First-principles data

DFT-PBEsol run on LaAuGe in P-6m2, #187, In-for-Ge substitution, 1 out of 12 finished: energy of substitution = 0.60 eV
MS0 run on TiPt3Te8 in P-3m1, #164, Sb-for-Pt substitution (site 1 of 2), 1 out of 12 (remark: doubtful: it includes the strain energy of another functional's geometry) finished: energy of substitution = 1.72 eV